BiGeMg2P3Si (space group P1, No. 1)
functional: r2SCAN
remark: doubtful
static dielectric constant ε_0: 12.9

potassium sodium zinc phosphide KNaZn2P2 (space group P-3m1, No. 164)
functional: PBEsol
remark: doubtful
static dielectric constant ε_0: 13.2